compound, space group, theory, result
cubic ZnCo₄Sc, F-43m, DFT (r2SCAN), magnetisation 0.89 T; spin polarisation at Fermi level -55 %
Rb2NiCl5, I4mm, r2SCAN+U+rVV10, magnetisation 0.051 T